First-principles data

Q: What does DFT-r2SCAN give for HgTiTe2 (P63/mmc, hexagonal) (remark: with spin-orbit coupling)?
A: The energy above competing phases is 41 meV/atom.

Task: estimate the DFT-r2SCAN result for SrCa2Ni3Ir3 (C2).
Answer: energy above competing phases 33 meV/atom and states at Fermi level 0.58 per eV per atom

Q: What does DFT-r2SCAN give for Bi3AsO6 (P-1, triclinic) (remark: with spin-orbit coupling)?
A: The energy above competing phases is 43 meV/atom.

Q: What does DFT-r2SCAN give for PdPtSe2 (P42/mmc, tetragonal) (remark: with spin-orbit coupling)?
A: The energy above competing phases is 31 meV/atom.

Task: estimate the DFT-r2SCAN result for Nb4O9(O2) (P1, triclinic).
Answer: energy above competing phases 116 meV/atom

Q: What does r2SCAN+rVV10 give for Cr22VReO72 (Pm, monoclinic)?
A: The energy above competing phases is 56 meV/atom.

Q: What does DFT-r2SCAN give for ZnB3N3Te (P-3)?
A: The energy above competing phases is 30 meV/atom.

Q: What does DFT-r2SCAN give for HfSnO4 (Amm2, orthorhombic)?
A: The energy above competing phases is 23 meV/atom.

Task: estimate the rev-vdW-DF2 result for TeS2 (P-3) (remark: with spin-orbit coupling).
Answer: energy above competing phases 32 meV/atom

Q: What does r2SCAN+rVV10 give for BiCdO2Cl (P4mm, tetragonal)?
A: The energy above competing phases is 36 meV/atom.

Q: What does r2SCAN+U give for MnFeVSb2(PO4)6 (R3)?
A: The energy above competing phases is 22 meV/atom.

Q: What does DFT-r2SCAN give for LuPtAs (P-6m2)?
A: The energy above competing phases is 78 meV/atom and the states at Fermi level is 0.34 per eV per atom.

Q: What does r2SCAN+U give for AuV2O6 (P-1) (remark: with spin-orbit coupling)?
A: The energy above competing phases is 41 meV/atom.

Q: What does DFT-HSE06 give for Zr2CuAu3In2 (P-4m2, tetragonal) (remark: with spin-orbit coupling)?
A: The energy above competing phases is 40 meV/atom.

Task: estimate the DFT-r2SCAN result for Li3Ti3Mo4Si4N16 (P3m1).
Answer: energy above competing phases 32 meV/atom, cohesive energy 5.71 eV/atom and states at Fermi level 0.06 per eV per atom

Task: estimate the DFT-r2SCAN result for ScCoGa5 (P4/mmm, tetragonal).
Answer: energy above competing phases -22 meV/atom and states at Fermi level 0.29 per eV per atom